With HSE, we obtain for orthorhombic Ba$_{2}$CeMnO$_{5}$ (space group Pnma) an average altermagnetic splitting ⟨ΔE⟩ from HSE06 of 0.003 eV.